DFT results

- SbCoO₂S (space group Pmm2, orthorhombic), P = 4.5 GPa: rev-vdW-DF2 largest spin moment on one atom 1.591 μB